When tetragonal CoRh6Ir (No. 123) is calculated with r²SCAN, the largest spin moment within a sphere is 2.20 μB. We ran r²SCAN on tetragonal MgTaCo2 (No. 123) and found that its states at the Fermi level is 0.42 per eV per atom.